At the DFT (PBEsol) level, hexagonal Mg4IrRhGe2 (P-6m2, #187) shows a formation energy of -0.49 eV/atom. According to DFT (r2SCAN), monoclinic Cd4HgO5 (C2/m, #12) has a lattice constant a of 11.12 Å, a lattice constant b of 3.349 Å, a lattice constant c of 8.217 Å, a density of 9.123 g/cm³, a mean distance to the nearest neighbour of 2.345 Å and a β of the conventional cell of 119.7 °. According to HSE06+D3(BJ), a neutral S-on-Se antisite (next to 3 Pt) in HfPtS2Se2 (P3m1) (24-atom cell) has a calculated widest gap near the Fermi level of 1.048 eV and a calculated gap between filled and empty levels of 1.048 eV. At the optB86b-vdW level, tetragonal tungsten(VI) oxide (P4/nmm, #129) shows a calculated widest gap near the Fermi level of 0.603 eV and a calculated gap between filled and empty levels of 0.603 eV. In the lab, WO3 (P21/c) shows a band gap of 2.7 eV (indirect). According to PET-MAD-S 1.6 (machine-learned potential), Ga substituting for Cd in tetragonal CdHg3Se4 (I-42m, #121) (substitution level 1/4) has a substitution energy of -0.05 eV. According to DFT (PBEsol), Sc substituting for Mo in alpha-molybdenum diboride (P6/mmm, #191) (substitution level 1/8) has a substitution energy of -2.88 eV. At the optB88-vdW level, F substituting for O (site 1 of 3) in orthorhombic calcium selenate (CaSeO4) (Cmce, #64) (substitution level 1/16) shows a net spin moment of the cell of 1 μB and a largest spin moment on one atom of 0.255 μB. According to HISS, the (110) surface of EuHg (Pm-3m) (10.7 Å film) has a work function of 3.03 eV. At the DFT (PBEsol) level, tetragonal ErPdAsP (P4/nmm, #129) shows a formation energy of -0.95 eV/atom. According to DFT (r2SCAN), C substituting for N (next to 6 Ti) in tetragonal HfTi2N3 (P4/nmm, #129) (substitution level 1/24) has a density of states within about 0.4 eV of the Fermi level of 0.371 states/eV per atom. At the DFT (r2SCAN) level, Pb substituting for Ga in tetragonal Zr2GaSb3 (P-4m2, #115) (substitution level 1/4) shows a substitution energy of 1.05 eV. At the hybrid DFT (HSE06) level, the tetragonal CaPtSiGe2 (100) surface (I4mm, #107) (slab thickness = 17.4 Å) shows a density of states within about 0.2 eV of the Fermi level of 0.270 states/eV per atom. According to DFT (r2SCAN), Sn substituting for Hf in tetragonal HfTa2N (P4/nmm, #129) (substitution level 1/8) (remark: doubtful) has a substitution energy of 5.27 eV. At the hybrid DFT (HSE06) level, a neutral Ge vacancy (site 4 of 5) in triclinic Ge5Si7C4 (P1, #1) (pure-element reservoirs, 32-atom supercell) (remark: doubtful: it includes the strain energy of another functional's geometry) shows a formation energy of 0.50 eV. At the hybrid DFT (HSE06) level, the orthorhombic HgZn2O3 (010) surface (Fdd2, #43) (slab thickness = 5.1 Å) shows an electron affinity of 3.38 eV. According to OFR2, Ca substituting for Sr in SrMg11Pt (C2/m) (1 in 4) (remark: doubtful: it includes the strain energy of another functional's geometry) has a substitution energy of 0.15 eV. At the SCAN+rVV10 level, Sn substituting for Al in monoclinic Na2Al2SSe3 (C2, #5) (substitution level 1/8) (remark: doubtful: it includes the strain energy of another functional's geometry) shows a substitution energy of 2.65 eV. At the HISS level, Mg substituting for La in monoclinic LaNi2O4 (C2/c, #15) (substitution level 1/4) shows a calculated widest gap near the Fermi level of 0.853 eV, a calculated gap between filled and empty levels of 0.853 eV, a net spin moment of the cell of 5 μB and a largest spin moment on one atom of 0.872 μB. According to DFT (PBEsol), Pt5In (Cmmm) has a formation energy of -0.24 eV/atom. According to DFT (PBEsol), tetragonal U4Ir4GaSn (P4/m, #83) has a density of 16.18 g/cm³, a mean distance to the nearest neighbour of 2.741 Å, a lattice constant a of 7.464 Å, a lattice constant c of 3.518 Å, a mean distance from Sn to its 14 nearest neighbours of 3.251 Å and a mean distance from Ga to its 14 nearest neighbours of 3.163 Å. At the hybrid DFT (HSE06) level, monoclinic Ga4Al4NP7 (Cm, #8) shows a calculated widest gap near the Fermi level of 1.050 eV and a calculated gap between filled and empty levels of 1.050 eV. According to DFT (PBEsol), Sc2PdGa3 (P63/mmc) has a formation energy of -0.74 eV/atom. According to DFT (r2SCAN), Se substituting for Br (site 2 of 2) in orthorhombic Fr5AuBr4 (Fmmm, #69) (substitution level 1/12) (remark: doubtful: two programs disagree under PBEsol) has a largest spin moment on one atom of 0.858 μB. At the r2SCAN+D3(BJ) level, Ca2Ga3Al (Cm) shows a volume of 20.8 Å³/atom.